DFT results

Formula & Case & Theory & Remark & Minimum bond length from adsorbed-species tungsten to surface silicon [Å] & Shortest tungsten-tungsten bond from adsorbate to surface [Å] & Minimum bond length from adsorbed-species chlorine to surface silicon [Å] & Minimum bond length from adsorbed-species oxygen to surface silicon [Å] & max. W-Cl bond length (adsorbate) [Å] & W–O bond distance in the adsorbate [Å] \\
\hline
WO2Cl2 adsorbed on Si-terminated tetragonal WSi2(112) precovered with 12.1 O per nm² & 1.24 nm² cell & rev-vdW-DF2 & the surface itself rearranges; the layer rearranges into a higher form than its reference, and a lower one may exist; an adsorbed state may be short-lived; it may split as it lands; may include a further rebuilding of the surface & 2.61 & 2.68 & 2.11 & 1.68 & 2.68 & 1.88 \\